First-principles data

## Zn2ZrN2 (P-3m1, trigonal)
PET-OMAD-S (machine-learned potential) results
remark: doubtful: the cell is unstable against strain in DFT
elastic tensor component C11: 300.8 GPa
elastic tensor component C12: 96.63 GPa
elastic tensor component C13: 51.70 GPa
elastic tensor component C33: 326.0 GPa
elastic tensor component C44: -133.1 GPa

## WNi3In2 (P4/mmm)
SevenNet-0 (machine-learned potential) results
remark: doubtful: it relaxed to a cell whose proportions differ from the given one's by over 8%
elastic tensor component C11: 155.8 GPa
elastic tensor component C12: 169.4 GPa
elastic tensor component C13: 125.4 GPa
elastic tensor component C33: 180.8 GPa
elastic tensor component C44: 36.86 GPa

## Li2PdH4 (I4/mmm)
SevenNet-l3i5 (machine-learned potential) results
elastic tensor component C11: 67.01 GPa
elastic tensor component C12: 21.29 GPa
elastic tensor component C13: 16.22 GPa
elastic tensor component C33: 49.97 GPa
elastic tensor component C44: -0.18 GPa

## La3In2 (I4/mmm, tetragonal)
PBEsol results
remark: doubtful: the cell is unstable against strain in DFT
elastic tensor component C11: 16.68 GPa
elastic tensor component C12: 73.48 GPa
elastic tensor component C13: 33.84 GPa
elastic tensor component C33: 33.35 GPa
elastic tensor component C44: 7.53 GPa

## Ti2CuZn (I4/mmm, tetragonal)
PET-OMat-S (machine-learned potential) results
elastic tensor component C11: 156.7 GPa
elastic tensor component C12: 77.39 GPa
elastic tensor component C13: 97.76 GPa
elastic tensor component C33: 154.6 GPa
elastic tensor component C44: 75.88 GPa

## NaBrF2 (P6_3/mmc, hexagonal)
PET-MAD-S 1.6 (machine-learned potential) results
remark: doubtful: the cell is unstable against strain in DFT
elastic tensor component C11: 38.92 GPa
elastic tensor component C12: 14.01 GPa
elastic tensor component C13: 22.92 GPa
elastic tensor component C33: 81.32 GPa
elastic tensor component C44: -8.94 GPa

## NiAu3Al8 (Pm-3m, cubic)
EAM (force field) results
elastic tensor component C11: 66.38 GPa
elastic tensor component C12: 76.80 GPa
elastic tensor component C44: -31.18 GPa

## Pb3HgSTe3 (R3m, rhombohedral)
LDA results
remark: doubtful: the cell is unstable against strain in DFT
elastic tensor component C11: 75.46 GPa
elastic tensor component C12: 50.47 GPa
elastic tensor component C13: 44.37 GPa
elastic tensor component C33: 71.40 GPa
elastic tensor component C44: -6.10 GPa